Hg2Cd5S7 (space group I-4m2); DD-r2SCANH+SOC; theoretical direct band gap 1.733 eV
HfTiS3Se (space group Pm), +1% biaxial strain in the (100) plane; HSE06+D3; theoretical direct band gap 1.057 eV; strain energy 1.862 meV/atom; mean in-plane stress σ∥ (positive = tensile) 1.609 GPa
Mg3Cd2S2Te3 (space group Cm); PBEsol; theoretical direct band gap 1.185 eV
rhombohedral perovskite LaAlO3; HSE06; theoretical direct band gap 5.548 eV; vs expt.: band gap 5.6 eV (perovskite)
Ba3CaHf2Se8 (space group P-3m1); evGW0@r2SCAN; theoretical direct band gap 3.264 eV
Zn4STe3 (space group P3m1); GAM; theoretical direct band gap 0.531 eV
YBO2Se (space group Cmc21), +2.4% uniaxial strain along [010], other dimensions held; B1WC; theoretical direct band gap 3.870 eV
SiC (space group P3m1), +2.25% shear strain between [11-20] and [0001]; SCAN0; theoretical direct band gap 4.842 eV; median optical excitation energy 9.702 eV; vs expt.: unstrained SiC (cubic, F-43m): smallest direct gap 6.0 eV (300 K)
Sr2Bi2O2Se3 (space group C2/m), +3% biaxial strain in the (001) plane; HSE06; theoretical direct band gap 1.723 eV; strain energy 11.41 meV/atom; mean in-plane stress σ∥ (positive = tensile) 2.223 GPa
Na3TaF8 (space group C2/c), +2% biaxial strain in the (100) plane; LDA; theoretical direct band gap 4.848 eV
Rb2SrSn2S4 (space group C2/m); GW (G0W0 from HSE06); theoretical direct band gap 2.039 eV
CaNb2S6 (space group C2/m), -3% uniaxial strain along [100]; TASK; theoretical direct band gap 1.513 eV